Calculated properties

B2GP-PLYP-D3(BJ)//ωB97X-D3(BJ) run on gaseous ZnF2, name: zinc difluoride finished: vertical ionization potential = 13.75 eV